First-principles data

| crystal | symmetry | method | frequency of the most intense Raman mode [cm^-1] | % of total integrated Raman intensity in the dominant peak | Raman scattering efficiency of the most intense mode [×10⁻⁹ per cm per sr] | total Raman scattering efficiency S [×10⁻⁹ per cm per sr] | average ion-clamped dielectric constant | experiment |
|---|---|---|---|---|---|---|---|---|
| 2H-WS2 | P63/mmc, #194 | r2SCAN+rVV10 and r2SCAN | 356 | 59 | 2100 | 3500 | 10.65 | WS2 (3R, R3m): electronic permittivity 6.8 (along c, 77 K, derived from reflectance at 0.83 um, liquid-nitrogen temperature) |
| NbOCl3 | P-421m, #113 | r2SCAN+rVV10 and r2SCAN | 649 | 58 | 3700 | 6300 | 3.85 | - |
| CaAl2As2O7 | R32, #155 | r2SCAN meta-GGA | 469 | 22 | 59 | 260 | 3.03 | - |
| ordered ZnTe0.25Se0.75 | P-43m, #215 | r2SCAN+rVV10 and r2SCAN | 202 | 80 | 160 | 200 | 6.81 | - |
| CsGaS3 | P21/c, #14 | r2SCAN+rVV10 and r2SCAN | 319 | 28 | 350 | 1300 | 3.90 | - |
| Ca2AlRhO5 | Cmc21 | r2SCAN meta-GGA | 651 | 28 | 380 | 1400 | 4.70 | - |
| SrGa2Te4 | I422 | r2SCAN+rVV10 and r2SCAN | 141 | 50 | 25000 | 50000 | 8.39 | - |
| Hg2GeSiP4 | I-4, #82 | r2SCAN meta-GGA | 66 | 29 | 3900 | 14000 | 13.07 | - |